First-principles data

We ran optB88-vdW//rev-vdW-DF2 on CH3CH2CCHCCHCH adsorbed on CoSi2(110) exposing both Co and Si atoms (remark: the same calculation in rev-vdW-DF2 missed its lab check) and found that its formation energy relative to CH4(g) and H2(g) is 5.58 eV. We ran r2SCAN on an Os atom occupying a Ti lattice site in antiferrodistortive strontium titanate (net spin 1 μB at charge -1 and 0 μB at charge -2) (remark: depends on the cell's size; may include a distortion of the host itself; such values missed their lab check) and found that its reorganization energy in charge state -1, from the optimized geometry of charge state -2 is 0.44 eV, its HR factor, q = -1, starting at the q = -2 geometry is 6.6, its effective mode energy in charge state -1, one-dimensional -1/-2 configuration coordinate is 41 meV, its reorganization energy in charge state -2, from the optimized geometry of charge state -1 is 0.46 eV, its HR factor, q = -2, starting at the q = -1 geometry is 6.9 and its effective mode energy in charge state -2, one-dimensional -1/-2 configuration coordinate is 42 meV. When an O atom (bonded to 2 Ga and 1 Zn at 1.81 to 1.93 Å) in amorphous Ga-Zn-O with Ga:Zn = 2:1 (defect-free, quenched sample 5) is calculated with HSE06 on r2SCAN geometries (remark: such values missed their lab check; a learned potential made the glass), the oxygen-17 quadrupolar coupling C_Q is 5.03 MHz. When a Tc atom occupying a Ge lattice site in rutile germanium dioxide [P4_2/mnm, no. 136] (charge +1, spin 1, about C2h symmetry, nucleus: O with 3 Ge at 1.88 to 1.91 Å, 3.45 Å from the atom with the most spin, mean of 4 alike) is calculated with r2SCAN on HSE06 geometries (remark: the ground state is unsure), the ¹⁷O quadrupolar coupling constant C_Q is 7.92 MHz and the ∫(ρ↑ − ρ↓) dV over the atom's Voronoi cell is 0.008 electrons. When the reaction N2H4* → 2 NH2* on Ru(10-15) precovered with 1.2 dmbd per nm² (1.69 nm² cell, dmbd: 2,3-dimethylbutadiene) is calculated with harmonic transition-state theory on rev-vdW-DF2 (remark: this method missed its lab check on clean surfaces' barriers; any barrier to entering the layer is left out), the log10 of the reactive sticking coefficient at 300 °C, neglecting site blocking by the layer is 0.0. We ran harmonic transition-state theory on RPBE//rev-vdW-DF2 on dissociation of adsorbed SiCl4 into SiCl3* and Cl* on Si-terminated Mo3Si(110) bearing 3.0 CO per nm² (1.35 nm² cell) (remark: DFT didn't follow the whole path; may be too fast, as any rise to the separated fragments isn't counted; the reactant is unbound in this method, so this means little) and found that its base-10 logarithm of the forward reaction rate constant in s⁻¹ at 200 °C is 5.0, its base-10 logarithm of the forward reaction rate constant in s⁻¹ at 300 °C is 6.2 and its base-10 logarithm of the forward reaction rate constant in s⁻¹ at 400 °C is 7.1. We ran r2SCAN with a full core hole on an O atom (neighbours In at 2.05 Å (which has 5 O), In at 2.08 Å (6 O), In at 2.12 Å (6 O); 3.73 Å from the defect) at an O vacancy (charge 0; the missing O was bonded to 2 In and 1 Ga; nearest metals Ga at 1.1 Å, In at 2.0 Å, In at 3.0 Å, Zn at 3.2 Å and In at 3.6 Å) in amorphous InGaZnO4 generated with a cooling rate of 270 K/ps (1 eV broadening, energy scale calibrated to ZnO's measured peak) (remark: not checked against measurements; a learned potential made the glass; includes a lasting rearrangement of the glass) and found that its O K-edge absorption cross section at the 1st of 5 peaks is 1.01 Mb, its O K-edge XAS peak cross-section (peak 2 of 5) is 0.64 Mb, its maximum cross-section of the 3rd of 5 peaks in the O K-edge absorption spectrum is 0.79 Mb, its oxygen K-edge X-ray absorption cross section at peak 4 of 5 is 0.71 Mb and its oxygen K-edge X-ray absorption cross section at peak 5 of 5 is 0.38 Mb. We ran r2SCAN (VASP) on calcium on a gold site at a coherent twin boundary (CTB) on (111) in cubic Au (gold) [Fm-3m, no. 225] (remark: this method missed its lab check; no larger than its uncertainty) and found that its Δγ per 1% of sites (dilute random solution estimate) is -0.3 mJ/m². We ran r2SCAN on a Mg atom occupying a Cu lattice site adjacent to a Na atom occupying a Cu lattice site in cuprite (cuprous oxide) (charge +1) (remark: such values missed their lab check, which had only other elements) and found that its initial-state Cu 2p core-level binding-energy shift relative to the perfect crystal (single atom 2.9 Å from the defect center, lower value of the 2 inequivalent sites at that distance) is 0.47 eV, its mean Cu 2p BE shift vs. defect-free bulk in the initial-state approximation (2 atoms 2.9 Å from the defect centre, higher-valued of 2 groups at this distance) is 0.57 eV, its initial-state Cu 2p core-level binding-energy shift relative to the perfect crystal, averaged over 2 atoms 3.4 Å from the defect center is 0.38 eV, its ΔE_B(Cu 2p) w.r.t. perfect bulk (initial-state approx., 1 atom, 4.2 Å from defect center) is 0.31 eV, its ΔE_B(Cu 2p) w.r.t. perfect bulk (initial-state approx., 1 atom, 4.3 Å from defect center) is 0.28 eV and its ΔE_B(Cu 2p) w.r.t. perfect bulk (initial-state approx., 1 atom, 4.7 Å from defect center) is -0.17 eV. When the gas-phase dissociative ionization e⁻ + PtHMe(cod) → PtMe(cod)⁺ + H + 2 e⁻ (cod: 1,5-cyclooctadiene) is calculated with r2SCAN-D4//ωB97X-D3(BJ) (remark: not checked against measurements), the thermochemical threshold at 0 K is 9.37 eV. We ran r2SCAN on HSE06 geometries on a Be substitutional adjacent to a Mg substitutional in cubic diamond (carbon) (charge -1, spin 1/2, about Cs symmetry, nucleus: C with 4 C at 1.50 to 1.55 Å, 1.5 Å from the atom with the most spin, mean of 2 alike) and found that its ∫(ρ↑ − ρ↓) dV over the atom's Voronoi cell is 0.004 electrons. We ran ωB97X-D3(BJ) on the pre-reactive complex for gas-phase ligand exchange between MoO2Cl2 and Ga(CH3)3 to form MoO2(CH3)Cl and Ga(CH3)2Cl (singlet) and found that its Mo–Cl separation for the bond that undergoes scission in the reaction is 2.23 Å, its Mayer bond order of the Mo–Cl bond broken in the reaction is 1.05, its Ga–C separation for the bond that undergoes scission in the reaction is 1.99 Å, its Mayer bond order of the Ga–C bond broken in the reaction is 0.98, its Mo–C distance (bond formed in the reaction) is 3.47 Å and its Mayer bond order (MBO) of the Mo–C bond created during the reaction is 0.06. We ran HSE06 on a B antisite on the N site in c-boron nitride (net spin 2 μB at charge 0 and 1 μB at charge -1) (remark: the spin is unsure) and found that its (−1/0) level relative to the valence band maximum is 2.54 eV and its (−1/0) level's depth below the conduction band minimum is 3.25 eV. We ran r2SCAN molecular dynamics on the recoil ejection of H2O from the surface of fluorinated monoclinic HfO2(001), with 7.6 bridging F per nm², then modified (added HF: 5.7 per nm²) (kick along the outward normal to the group H2O as a whole, which has 1 O-Hf bond to the surface and whose O lies 0.31 Å below the highest atom, 1.06 nm² cell at 0 K, one trajectory after a recoil of 1.552 eV) (remark: may be off, as the trajectory didn't conserve energy well) and found that its F_restoring on H2O at t = 13.3 fs is 1.08 eV/Å, its F_restoring on H2O at t = 29.8 fs is 0.60 eV/Å, its F_restoring on H2O at t = 50.8 fs is 0.32 eV/Å, its F_restoring on H2O at t = 73.3 fs is 0.18 eV/Å, its F_restoring on H2O at t = 100.3 fs is 0.12 eV/Å and its F_restoring on H2O at t = 130.3 fs is 0.04 eV/Å. We ran PBEsol on HSE06 geometries on C on N's site next to N on O's site in Si2N2O [Cmc21] (charge -1, spin 1/2, about C1 symmetry) and found that its total net spin on carbon atoms is 0.65 electrons, its total net spin on nitrogen atoms is 0.23 electrons, its total net spin on oxygen atoms is 0.05 electrons and its total net spin on silicon atoms is 0.07 electrons. When a substrate-free HfO2 film 6 cation layers thick, cut parallel to the (001) plane of the monoclinic P21/c crystal (2×1 cell, bare, doped with 1 Al for Hf and 1 F for O per 53 Å² cell, dopants in the second cation layer) is calculated with r2SCAN+rVV10 (remark: not checked against measurements), the shortest aluminum–fluorine distance is 2.39 Å and the average change in bond vectors far from the dopants is 0.01 Å. We ran HISS on V_Ga + H near the Al2O3/GaN(0001) interface (3.4 Å into the GaN from interface 1, the Ga face, (0001), of GaN against Al2O3) (remark: one site in one model; the defect moves or rebonds away from this site; includes a wider rearrangement of the stack; an unsure charge correction; the same calculation in HSE06 missed its lab check) and found that its ε(+5/+4) − E_VBM, GaN is 0.05 eV. We ran HSE06 on r2SCAN geometries on an O atom (bonded to 4 Ga; 3.76 Å from the defect) at an O vacancy (charge 0; the missing O was bonded to 3 Ga; nearest metals Ga at 1.4 Å, Ga at 1.7 Å, Ga at 2.8 Å, Ga at 3.1 Å and Ga at 3.3 Å) in amorphous In-Ga-O with In:Ga = 1:5 (remark: such values missed their lab check; a learned potential made the glass; includes a lasting rearrangement of the glass) and found that its oxygen-17 quadrupolar coupling C_Q is -2.29 MHz. When the ligand transfer F* + CF3COOH → CF3COO* + HF, which hands CF3COO to a top Si atom (originally bonded to 3 O and 1 F) on SiO2(101) (α-cristobalite) with 4.9 F nm⁻² (1.63 nm² cell) is calculated with ωB97M-V//r2SCAN+rVV10 with a CCSD(T) cluster correction (remark: not checked against measurements), the reactant adsorption energy before reaction (negative means binding) is -0.50 eV, the overall reaction energy, separated reactants to separated products is 0.51 eV, the energy of the adsorbed product state with respect to the separated reactants is 0.71 eV and the energy to desorb the gaseous product is -0.21 eV. When a Si dangling bond (backed by three Si, a model of the Pb1 centre) near the interface of SiO2 on a Si(001) substrate (model #2) (1.1 Å into the Si from interface 2, total charge 0, reaction: Si• + HF → Si-F + H) is calculated with RPBE + transition-state theory with a kT/h prefactor (remark: one path at one site in one model; the released atom ends up bonded, not free; an end point may not be fully relaxed; not checked against measurements), the log10 of the forward rate constant (s⁻¹) from the ZPE-corrected barrier at 125 °C is 1.0 and the log10 of the forward rate constant (s⁻¹) from the ZPE-corrected barrier at 400 °C is 6.1. We ran r2SCAN on a Co atom occupying a Sn lattice site in cassiterite (tin dioxide) (net spin 2 μB at charge +1 and 1 μB at charge 0) (remark: the spin is unsure; one charge would lose its carrier to a band; from an extrapolated curve; such barriers missed their lab check, and real ones can be far lower) and found that its Marcus barrier for electron capture in charge state +1 is 0.81 eV and its nonradiative hole capture barrier in the Marcus approximation, charge state 0 before capture is 0.16 eV. We ran PBEsol on HSE06 geometries on Ga on Ge's site next to S on Ge's site in diamond-cubic Ge [Fd-3m] (at the measured lattice, charge 0, spin 1/2, about C3v symmetry, nucleus: Ga with 3 Ge at 2.43 Å and 1 S at 2.52 Å, part of the defect, 4.03 Å from the atom with the most spin) (remark: the cell is far too small for this state; sensitive to the k-mesh; the isotropic part lacks core polarization) and found that its A_iso(⁶⁹Ga) is 35.6 MHz and its dipolar hyperfine coupling T(⁶⁹Ga) (A∥ = A_iso + 2T) is 1.89 MHz. When B on Si's site next to B on Si's site in HfSiO4 [I41/amd] (charge -1, spin 1/2, about C1 symmetry, nucleus: Si with 4 O at 1.62 to 1.63 Å, 3.21 Å from the atom with the most spin) is calculated with r2SCAN on HSE06 geometries (remark: this charge is never the stable one; the isotropic part lacks core polarization), the Si-29 contact hyperfine constant is 1.42 MHz and the ²⁹Si dipolar hyperfine coupling T (A∥ = a_iso + 2T) is -0.32 MHz. When the nonpolar Pbcn phase of Hf0.5Zr0.5O2 with 6.25% cation-site La and 3.12% anion-site H substitution (stress-free, one quasi-random Hf15Zr15La2O62H2 cell) is calculated with r2SCAN+rVV10, the mean Bader charge on La atoms is 2.15 e, the mean Bader charge on Hf atoms is 2.73 e, the mean Bader charge on Zr atoms is 2.69 e, the mean Bader charge on O atoms is -1.36 e and the mean Bader charge on H atoms is -0.63 e.